Computed values

When RuB<sub>2</sub>(110) on a SrBi<sub>2</sub>Ta<sub>2</sub>O<sub>9</sub>(110) substrate is calculated with r²SCAN+rVV10 (remark: this method failed a lab check: work of separation), the interface separation energy is 1.42 J m-2.
When P42/mnm NiF2(100) on F-43m BN(110) is calculated with r²SCAN+rVV10, the interface separation energy is 1.05 J m-2, the minimum atom–atom distance between film and substrate is 1.46 angstrom and the interface dipole potential step ΔV is -0.37 eV.
We ran r²SCAN+rVV10 with dielectric-dependent hybrid r²SCAN band edges on the InGaP<sub>2</sub>(001) [zincblende (100)]/ZnSnAs<sub>2</sub>(100) heterojunction, coincidence cell 4 (remark: not checked against measurements) and found that its VBO (InGaP<sub>2</sub> relative to ZnSnAs<sub>2</sub>) is -0.52 eV and its CBO (InGaP<sub>2</sub> relative to ZnSnAs<sub>2</sub>) is 0.75 eV.
We ran dielectric-dependent PBE0 on a-SiO<sub>1.71</sub>N<sub>0.19</sub> in contact with SiGe<sub>3</sub> (remark: a learned potential made the glass; this method failed its lab check) and found that its theoretical E<sub>g</sub> of the dielectric is 8.546 eV.
We ran r²SCAN+rVV10 on I-4 Cu2ZnGeTe4(001) on P4/nmm LaCuOSe(100) and found that its interface separation energy is 0.85 J m-2, its minimum atom–atom distance between film and substrate is 1.90 angstrom and its interface dipole potential step ΔV is 1.61 eV.
We ran r²SCAN+rVV10 on hexagonal GaN(10-10) on a MgO<sub>2</sub>H<sub>2</sub>(0001) substrate and found that its interface separation energy is 0.94 J m-2, its minimum atom–atom distance between film and substrate is 1.75 angstrom and its interface dipole potential step ΔV is 3.97 eV.
We ran r²SCAN+rVV10 on CaMoO<sub>4</sub>(112) (scheelite structure) with a Pb(111) overlayer and found that its interface spacing is 2.03 angstrom.
We ran r²SCAN+rVV10 with HSE06 band edges on Sb(0001)/Ba<sub>3</sub>Nb<sub>2</sub>O<sub>8</sub>(0001) (remark: this method failed a lab check: a barrier's change between two metals on one substrate) and found that its electron injection barrier is 4.80 eV and its hole injection barrier is 1.39 eV.
When Co<sub>2</sub>Si(100) on a Fe<sub>2</sub>B(001) substrate is calculated with r²SCAN+rVV10, the minimum atom–atom distance between film and substrate is 2.01 angstrom.
We ran a dielectric-dependent hybrid + spin-orbit coupling on the AgTa<sub>0.25</sub>Nb<sub>0.75</sub>O<sub>3</sub>/Ba<sub>0.5</sub>Ca<sub>0.5</sub>Sn<sub>0.25</sub>Ge<sub>0.75</sub>O<sub>3</sub> heterojunction, (001) orientation, at the in-plane lattice constant of AgTa<sub>0.25</sub>Nb<sub>0.75</sub>O<sub>3</sub> and found that its VBO (AgTa<sub>0.25</sub>Nb<sub>0.75</sub>O<sub>3</sub> relative to Ba<sub>0.5</sub>Ca<sub>0.5</sub>Sn<sub>0.25</sub>Ge<sub>0.75</sub>O<sub>3</sub>) is 0.794 eV, its theoretical band gap of AgTa<sub>0.25</sub>Nb<sub>0.75</sub>O<sub>3</sub> is 2.465 eV and its theoretical band gap of Ba<sub>0.5</sub>Ca<sub>0.5</sub>Sn<sub>0.25</sub>Ge<sub>0.75</sub>O<sub>3</sub> is 2.837 eV.
We ran r²SCAN+rVV10 on SrF<sub>2</sub>(111) on a WC(10-10) substrate (remark: an idealized interface; this method failed its lab check) and found that its inverse areal capacitance of the interface with ions held fixed is 2.5 m²/F and its EOT adder in the frozen-ion approximation is 0.9 angstrom.
We ran r²SCAN+rVV10 with HSE06 band edges on P212121 Ag2GeO3(011) on F-43m BN(110) and found that its VBO (Ag<sub>2</sub>GeO<sub>3</sub> relative to BN) is 0.08 eV and its CBO (Ag<sub>2</sub>GeO<sub>3</sub> relative to BN) is -4.47 eV.
We ran r²SCAN+rVV10 on ScN(001) (rock salt structure) with an Ir(111) overlayer and found that its interface spacing is 2.32 angstrom.
When the a-SiO<sub>2</sub>–Lu<sub>3</sub>W interface is calculated with DFT (r2SCAN) (remark: a learned potential made the glass), the effective workfunction Φ<sub>eff</sub> is 3.253 eV, the work function Φ of the detached electrode is 2.948 eV and the W<sub>sep</sub> (unrelaxed) is 3.173 J m-2.
We ran r²SCAN with HSE06 band edges on the a-HfSiO<sub>4</sub>–W<sub>3</sub>Zr interface (remark: a learned potential made the glass; doubtful) and found that its hole injection barrier is 4.793 eV.
We ran r²SCAN+rVV10 on SrZnO<sub>2</sub>(001) on a Nb<sub>2</sub>O<sub>5</sub>(100) substrate and found that its interface separation energy is 1.83 J m-2, its minimum atom–atom distance between film and substrate is 1.93 angstrom and its interface dipole potential step ΔV is -1.78 eV.
When orthorhombic Cs₂S₃(110) with a rhombohedral RbLaS₂(101̄4) overlayer is calculated with r²SCAN+rVV10 with HSE06 band edges, the VBO (RbLaS<sub>2</sub> relative to Cs<sub>2</sub>S<sub>3</sub>) is -1.01 eV and the CBO (RbLaS<sub>2</sub> relative to Cs<sub>2</sub>S<sub>3</sub>) is 0.01 eV.
We ran hybrid DFT (HSE06) on substitutional Zn on the Al, Ga or In site at the In<sub>0.5</sub>Al<sub>0.5</sub>As/In<sub>0.5</sub>Ga<sub>0.5</sub>As(001) heterointerface (1.44×10¹⁴ per cm²) and found that its energy at the Ga site in bulk In<sub>0.5</sub>Ga<sub>0.5</sub>As relative to the main interface site is -0.03 eV, its energy with respect to the main interfacial site when substituting for gallium in the fourth atomic layer of In<sub>0.5</sub>Ga<sub>0.5</sub>As is 0.00 eV, its solute energy relative to the main interface site (substituted for Ga, second atomic layer on the In<sub>0.5</sub>Ga<sub>0.5</sub>As side) is 0.03 eV and its energy at the Al site in bulk In<sub>0.5</sub>Al<sub>0.5</sub>As relative to the main interface site is 0.14 eV.
We ran r²SCAN+rVV10 on Li<sub>2</sub>AgSb(110) on a BP(110) substrate and found that its interface separation energy is 1.16 J m-2, its minimum atom–atom distance between film and substrate is 2.39 angstrom and its interface dipole potential step ΔV is -1.12 eV.
When a-Al<sub>2</sub>Ti<sub>2</sub>O<sub>7</sub> in contact with InAs is calculated with DFT (r2SCAN) (remark: a learned potential made the glass; this method failed its lab check), the mass density of the insulator is 3.139 g cm⁻³ and the ε<sub>inf</sub> (insulator) is 3.646.
When HoS(100) on a Bi<sub>2</sub>Al<sub>4</sub>O<sub>9</sub>(010) substrate is calculated with r²SCAN+rVV10 (remark: this method failed a lab check: work of separation), the interface separation energy is 1.14 J m-2.
When AlAs(110) on a BiO<sub>2</sub>(100) substrate is calculated with r²SCAN+rVV10, the interface separation energy is 1.79 J m-2, the minimum atom–atom distance between film and substrate is 1.68 angstrom and the interface dipole potential step ΔV is 0.10 eV.
We ran r²SCAN with HSE06 band edges on the 4H-SiC(0001)/Nb<sub>3</sub>Sb interface (remark: this method failed its lab check) and found that its electron injection barrier is 0.92 eV and its hole injection barrier is 2.21 eV.
We ran r²SCAN+rVV10 on W<sub>2</sub>B(101) (CuAl2 structure) with a Rh(111) overlayer and found that its interface spacing is 1.86 angstrom.